Calculated properties

Task: estimate the SevenNet-0 (machine-learned potential) result for Gd2AgZn in P4/mmm (+2% biaxial strain in the (001) plane, other dimensions held).
Answer: E(ε) − E(0) 6.743 meV per atom and half-trace of the in-plane stress tensor (compression negative) 2.147 GPa

Q: What does DFT-PBEsol give for CdHgSe2 in Imma?
A: The formation energy is -0.3 eV per atom.

Q: What does DFT-r2SCAN give for HfZr2N2 in Immm?
A: The formation energy is -1.6 eV per atom.

Q: What does DFT-r2SCAN give for Ge6Si5C3 in Cm (at 4 GPa)?
A: The cell length a is 25.43 Å, the cell length b is 3.543 Å, the lattice parameter c is 5.100 Å, the mass density is 4.511 g cm⁻³, the average distance from each atom to its closest neighbor is 2.049 Å and the shortest bond length from Si to its first coordination sphere is 1.895 Å.

Task: estimate the AM05 result for La2RuTiO6 in P4/mmm.
Answer: DOS near EF (about ±0.2 eV) 0.284 states/eV per atom

Task: estimate the DFT-HSE06 result for Ta4ReWMnCr in Pmm2.
Answer: formation energy 0.1 eV per atom

Task: estimate the DFT-PBEsol result for Zn4Te2SSe in Cm.
Answer: directional harmonic mean hole mass ⟨1/mh*⟩⁻¹ 0.255 mₑ

Task: estimate the DFT-PBEsol result for Fe2CoGe in P4/mmm (remark: without LO-TO splitting).
Answer: ω_max(Γ) 293 cm-1

Task: estimate the PET-OMat-S (machine-learned potential) result for Ni5Cu2Al7 in Cmmm.
Answer: incompressibility 146 GPa

Task: estimate the DFT-HSE06 result for CaHgGe in P63/mmc (remark: doubtful: it includes the strain energy of another functional's geometry).
Answer: formation energy -0.5 eV per atom

Task: estimate the SCAN result for YbFCl in P4/nmm (at 3 GPa).
Answer: absorption edge at α = 10 μm⁻¹ 7.929 eV, R(589 nm) 8.651 %, index of refraction n for 589 nm light 1.833, imaginary part of the refractive index at 589 nm 0.000, index of refraction n for 193 nm light 2.111 and imaginary part of the refractive index at 193 nm 0.001

Q: What does DFT-PBEsol give for Y2Pt3PdAl2 in P3m1 (-1.5% uniaxial strain along [0001])?
A: The V/N is 18 Å³ per atom.

Task: estimate the DFT-PBEsol result for CuPS3 in P42/mnm (at 4 GPa).
Answer: V/N 18 Å³ per atom

Task: estimate the optB86b-vdW result for In3P2Sb in I4/mmm (at 3 GPa).
Answer: DOS near EF (about ±0.2 eV) 0.502 states/eV per atom

Q: What does r2SCAN+rVV10 give for InAsSSe2 in P3m1?
A: The V/N is 23 Å³ per atom.

Task: estimate the MACE-MPA-0 (machine-learned potential) result for Sc2Rh4CdAl in P4/mmm.
Answer: C44 87.46 GPa, isotropic Poisson ratio (VRH) 0.312, aggregate compressional wave velocity VP 5.373 km s⁻¹, polycrystalline transverse sound velocity 2.809 km s⁻¹ and Debye temperature from elastic constants 372.0 K

Task: estimate the WC result for Al5N2As2Sb in Cm.
Answer: calculated energy gap 0.0 eV

Task: estimate the DFT-r2SCAN result for CoNi6Ga in P4/mmm.
Answer: formation energy -0.1 eV per atom

Q: What does DFT-PBEsol give for In5GaAlN7 in R3m (-1.5% uniaxial strain along [0001]) (remark: doubtful)?
A: The directional harmonic mean hole mass ⟨1/mh*⟩⁻¹ is 0.660 mₑ.

Q: What does MGGAC give for MgHf2N in R-3m (started as R-3m)?
A: The calculated energy gap is 0.0 eV.

Q: What does DFT (LDA) give for Pt4In3Ga in I4/mmm?
A: The DOS near EF (about ±0.2 eV) is 0.389 states/eV per atom.

Q: What does r2SCAN-L give for ReRu2Sb in Fm-3m (on the lattice of MnRu2Sb)?
A: The magnetic moment is 1.0 Bohr magnetons per atom.

Q: What does RS-DDH give for SrMgO4 in C2 (+1% biaxial strain in the (100) plane)?
A: The calculated minimum direct band gap is 6.479 eV and the median optical transition energy E_med is 13.07 eV.

Task: estimate the r2SCAN+D3(BJ) result for C3H3BrN2O3 in P21/m (+0.5% biaxial strain in the (001) plane).
Answer: calculated minimum direct band gap 3.340 eV